First-principles data

Within r2SCAN+SOC, CoPdZn<sub>2</sub>N (P4/mmm, tetragonal) is found to have a DOS within ~0.2 eV of E<sub>F</sub> of 0.509 states/eV per atom.

Within HSE03, CaNi2InZn2 (P-3m1) is found to have an average volume per atom of 17.9 Å3/atom.

L12 Ni<sub>3</sub>Al was studied in SOGGA, where its average volume per atom equals 10.8 Å3/atom.

Within MACE-MPA-0 (machine-learned potential), Ge5SSe3Te (R3m) (remark: without LO-TO splitting) is found to have an ω<sub>max</sub>(Γ) of 226 cm^-1.

ordered HgS<sub>0.2</sub>Se<sub>0.2</sub>Te<sub>0.6</sub> (R3m, rhombohedral) (+1% uniaxial deformation along [0001]) was studied in SevenNet-l3i5 (machine-learned potential), where its average volume per atom equals 33.9 Å3/atom.

Within GAM, Sc2Cu2S2TeSe (Cm) is found to have a formation enthalpy of -0.75 eV atom⁻¹.

Within B3PW91, SrCu2O2 (I41/amd) is found to have a calculated E<sub>g</sub> (direct) of 3.539 eV. In the lab, SrCu2O2 (I41/amd) shows a band gap of 3.3 eV (tetragonal, direct).

NbAs2 (C2/m) (+1.5% biaxial strain in the (001) plane) was studied in optPBE-vdW, where its minimum optical phonon frequency ω<sub>min</sub> at the Γ point (imaginary modes negative) equals 124.0 cm^-1.

Within DFT (r2SCAN), BaAgAsSe<sub>3</sub> (P2<sub>1</sub>/m, monoclinic) is found to have an average of the 6 shortest interatomic distances from the As site of 2.795 Å.

Within DFT (LDA), Al<sub>3</sub>P<sub>2</sub>As (I-4m2, tetragonal) (+3% equibiaxial strain in (001), other strain components zero) is found to have a total energy per atom referenced to zero strain of 20.92 meV atom⁻¹ and an average in-plane stress (tensile positive) of 5.070 GPa.

NaAl<sub>2</sub>S<sub>3</sub>I (Cm, monoclinic) (keeping the AgAl<sub>2</sub>S<sub>3</sub>I lattice) was studied in RS-DDH, where its calculated electronic band gap equals 4.02 eV.

Within MS-B86bl, ZrNi<sub>4</sub>Sn (F-43m, cubic) is found to have a formation enthalpy of -0.42 eV atom⁻¹.

Within DFT (r2SCAN), VMo<sub>3</sub> (Immm, orthorhombic) is found to have a mass per unit volume of 9.378 g/cm3, a mean nearest-neighbour (NN) spacing of 2.690 Å, an a of 3.109 Å, a cell parameter along the b axis of 4.391 Å, a c of 8.788 Å and an average of the 14 shortest interatomic distances from the V site of 2.869 Å.

ordered Mg<sub>0.25</sub>Zn<sub>0.75</sub>S<sub>0.5</sub>Te<sub>0.5</sub> (C2, monoclinic) (+0.8% uniaxial deformation along [100]) was studied in DFT (r2SCAN) (remark: without LO-TO splitting), where its ω<sub>max</sub>(Γ) equals 348 cm^-1.

Within SevenNet-l3i5 (machine-learned potential), MnPtNi<sub>4</sub> (Cmmm, orthorhombic) is found to have an average volume per atom of 12.0 Å3/atom.

Sr<sub>2</sub>MgAlIn<sub>2</sub> (Cm, monoclinic) (+0.75% uniaxial deformation along [010]) was studied in DFT-PBEsol (remark: without LO-TO splitting), where its ω<sub>max</sub>(Γ) equals 235 cm^-1.